With r2SCAN, we obtain for neutral Oᵢ in rhombohedral Ga₃PSb₂ (R3, No. 146) (24-atom cell, chemical potentials of the pure elements) an energy of formation of -2.07 eV.